First-principles data

Calculations on CdZnSn2O6 in R3, #146 with HSE06@PBE yield a theoretical band gap of 2.91 eV.

With HSE03, we obtain for ScTaO4 in C2/c (on the lattice of YTaO4) a theoretical band gap of 4.93 eV.